Computed values

At the r2SCAN+rVV10 level, Cs3Y3USe8 [R-3m] shows a magnetization M of 0.13 μB/atom.